Computed values

r²SCAN predicts that an H atom (no metal; nearest O at 2.38 and 2.60 Å) with the most spin in its sphere at interstitial H (charge 0; as unbonded H; nearest metals Ga at 2.6 Å, Ga at 2.9 Å, Ga at 2.9 Å, Ga at 2.9 Å and Ga at 3.0 Å) in Ga₂O₃ in the amorphous phase (remark: a learned potential made the glass; the structure isn't a minimum in HSE06; this form is never the stable one in HSE06) has a ¹H Fermi contact hyperfine coupling of 1367 MHz, a smallest-magnitude eigenvalue of the ¹H hyperfine matrix of 1364 MHz, a ¹H A-tensor principal value (middle by absolute value) of 1367 MHz and a principal ¹H hyperfine coupling constant of greatest magnitude of 1371 MHz.

GGA-PBEsol predicts that Co on Ni's site in B2 NiAl (Pm-3m) (remark: not checked against measurements) has a change in defect formation energy at -1.5% volumetric strain under hydrostatic deformation of -14 meV, a change in defect formation energy at +1.5% volumetric strain under hydrostatic deformation of 13 meV, a change in defect formation energy at -2% biaxial strain in the (001) plane of -8 meV, a change in defect formation energy at +2% biaxial strain in the (001) plane of 18 meV, a strain-induced shift in formation energy, uniaxial stress along [100], ε = -1% of -1 meV and a strain-induced shift in formation energy, uniaxial stress along [100], ε = +1% of 3 meV.

PBE0-D3(BJ) gives the gas-phase reaction ReO3H → ReO3 + H an initial-state Re-H bond length for the ligand that is lost of 1.666 Å, a total Wiberg-Mayer bond order to the leaving ligand of 0.76, a relaxed force constant of the dissociating bond of 270 N/m, a net charge on the dissociating ligand in the undissociated reactant from Bader analysis of -0.22 e and a vertical bond dissociation energy, electronic energy only of 348 kJ/mol.

transition-state theory on optB88-vdW//r2SCAN+rVV10 gives triethylaluminium adsorbed on a full inhibitor layer of (dimethylamino)trimethylsilane (bound by SiMe3(NMe2) → SiC5H14N* + ½ H2; 2.0 per nm²) on bare Mo(110) (1.54 nm² cell) (remark: not checked against measurements; the inhibitors move aside, over an unknown barrier; with estimated vibrations) an Arrhenius activation energy of molecular desorption at 250 °C of 1.11 eV, a log10 of the rate constant for non-dissociative desorption in s⁻¹ at 150 °C of 6.6, a log10 of the rate constant for non-dissociative desorption in s⁻¹ at 250 °C of 9.2 and a log10 of the rate constant for non-dissociative desorption in s⁻¹ at 350 °C of 10.9.

PBE0-D3(BJ)//ωB97X-D3(BJ) gives the unimolecular gas-phase decomposition of Zr(SiCl₃)Cl₃ to ZrCl₃ + SiCl₃ (remark: not checked against measurements) a bond dissociation energy (BDE) at 0 K of 2.42 eV.

harmonic transition-state theory on r2SCAN+rVV10//rev-vdW-DF2 predicts that the reaction SiClN(C(CH3)(NCH(CH3)2))(CH(CH3)2)* → iPr-amd* + SiCl* on Si-terminated CoSi2(111) (iPr-amd: N,N'-diisopropylacetamidinate) (remark: the same calculation in rev-vdW-DF2 missed its lab check on barriers) has a log10(kf/s⁻¹) at 200 °C of 0.2, a log10(kf/s⁻¹) at 300 °C of 2.5, a log10(kf/s⁻¹) at 400 °C of 4.0 and a log10 of the backward rate constant in site⁻¹ s⁻¹ at 300 °C and unit coverages of 0.4.

PW6B95-D3(BJ)//ωB97X-D3(BJ) gives the product complex of the gas-phase reaction Si(CH3)3(N(CH3)2) + Si(O)(OSiH3)3 → Si(CH2)(CH3)2(N(CH3)2) + Si(OH)(OSiH3)3 (doublet; second reactant: a molecular model of a non-bridging oxygen, which is an Si-O radical; surface modeled: silica) (remark: not checked against measurements) an enthalpy at 298 K with respect to the infinitely separated reactants of -129.7 kJ/mol.

transition-state theory on HSE06-D3(BJ)//r2SCAN+rVV10 gives tricarbonyl(cycloheptatriene)molybdenum adsorbed on a full inhibitor layer of butylphosphonic acid (bound by BuPO3H2 + OH* → PC4H10O3* + H2O; 5.4 per nm²), less one molecule per cell, on amorphous Al₂O₃ with 7.2 OH/nm² (surface cell area 1.11 nm²) (remark: not checked against measurements; one patch of a glass that a learned potential made; the reference layer relaxed to a lower form; the slab has a lower form; with estimated vibrations) an Arrhenius activation energy of molecular desorption at 250 °C of 0.64 eV, a log10 of the rate constant for non-dissociative desorption in s⁻¹ at 150 °C of 10.4, a log10 of the rate constant for non-dissociative desorption in s⁻¹ at 250 °C of 11.8 and a log10 of the rate constant for non-dissociative desorption in s⁻¹ at 350 °C of 12.8.

transition-state theory on r2SCAN+rVV10 predicts that the etch step (*Si)SiF3 + HCl(g) → *SiH + SiClF3(g) (HCl breaking the last Si-Si back bond) on Si(111):H (1 H per top Si) (cell area 1.15 nm²) (remark: this method missed its lab check on barriers) has a base-10 logarithm of the reaction rate in s⁻¹ per unoccupied site, starting from the gaseous reactant at 1 Torr and 25 °C of -20.8, a base-10 logarithm of the reaction rate in s⁻¹ per unoccupied site, starting from the gaseous reactant at 1 Torr and 250 °C of -10.9, a base-10 logarithm of the reaction rate in s⁻¹ per unoccupied site, starting from the gaseous reactant at 1 Torr and 600 °C of -5.5, a log10 of the forward rate constant (s⁻¹) at 25 °C, starting from the adsorbed reactant of -14.4 and a log10 of the forward rate constant (s⁻¹) at 250 °C, starting from the adsorbed reactant of -3.5.

scalar-relativistic r2SCAN gives a two-atom system of uncharged C and Rb in free space (lowest-energy state found, with respect to the isolated atoms) (remark: not checked against measurements) an interatomic potential at 0.125 Å of 10427.3 eV, an interatomic potential at 0.15 Å of 7516.7 eV, an interatomic potential at 0.2 Å of 4342.5 eV, an interatomic potential at 0.25 Å of 2802.0 eV, an interatomic potential at 0.3 Å of 1913.3 eV and an interatomic potential at 0.35 Å of 1322.3 eV.

RPBE//rev-vdW-DF2 predicts that the reaction Ti(N(CH3)2)2Cl2* + Al(CH3)3* → Ti(N(CH3)2)2Cl* + Al(CH3)3Cl* on Al-terminated Al3Ti(110) (remark: this method puts whole depositions too far uphill) has a ΔE_rxn (species adsorbed separately) of -0.11 eV.

LAK on r2SCAN geometries gives an O atom (neighbours Ga at 1.81 Å (which has 4 O), In at 2.10 Å (5 O), In at 2.19 Å (6 O); 2.87 Å from the defect) at an O vacancy (charge +2; the missing O was bonded to 1 In, 1 Ga and 1 Zn; nearest metals Zn at 2.1 Å, Ga at 2.7 Å, In at 2.9 Å, Zn at 3.4 Å and Ga at 3.5 Å) in amorphous oxide with a metal composition of In:Ga:Zn = 1:2:1 (remark: such values missed their lab check; a learned potential made the glass; includes a lasting rearrangement of the glass) a ¹⁷O C_Q of 4.11 MHz and a η (EFG) of 0.67.

r2SCAN+rVV10//rev-vdW-DF2 gives the elementary step Ru(PF₃)₃* + * → Ru(PF₃)₂* + PF₃* on Ru(0001) (remark: the same calculation in rev-vdW-DF2 missed its lab check; an earlier saddle may be higher) an Ea from the adsorbed reactant of 0.38 eV.

r²SCAN gives H interstitial in amorphous In₂O₃ (charge +1, hydroxyl O bonded to In at 2.27 and 2.33 Å, next O at 2.22 Å from H) (remark: a learned potential made the glass; this method's wavenumbers just missed their lab check) a harmonic wavenumber of the O–H stretching mode of 3534 1/cm, a R_O-H of 0.978 Å and a QTAIM charge of H of 0.58 e.

HSE gives an O vacancy in a stack of monoclinic ZrO2(010) between TiN(001) electrodes with 5.5 more O per nm² (9.4 Å from the electrode's outer plane at interface 2, in the monoclinic ZrO2, at a site bonded to 3 Zr, 9.2×10¹³ per cm²) (remark: one site in one model; another charge is nearly as low) a stable charge state for EF at the electrode Fermi level of 2 e, a Bader electrons gained by the electrode from the defect of 0.78 and a shortest Zr···Zr distance across the vacancy site of 3.66 Å.

a mean-field microkinetic model on RPBE//rev-vdW-DF2 (worse than guessing on published processes) gives thermal ALD of TiSi2 on Si-terminated C54-TiSi2(111) from TiF4, then Si2H6 (doses: 10 Pa for 2 s then 100 Pa for 10 s, with 5 s purges) (remark: this model missed its lab check; some by-products' volatility is assumed; saturation is unsure, as dense layers rebuild the surface; no growth of TiSi2; that may be false, as this functional puts deposition too far uphill) a net Si GPC at 100 °C of 0.00 atoms/nm², a net Ti GPC at 100 °C of 0.00 atoms/nm², a net Si GPC at 200 °C of 0.00 atoms/nm², a net Ti GPC at 200 °C of 0.00 atoms/nm², a net Si GPC at 300 °C of 0.00 atoms/nm² and a net Ti GPC at 300 °C of 0.00 atoms/nm².